Computed values

Within WC, Cr2IrAu5 intermetallic (I4/mmm) (remark: doubtful: it includes the strain energy of another functional's geometry) is found to have a formation energy referenced to the Pm-3m phases of CrIr3 and CrAu3 of 109.7 meV atom⁻¹.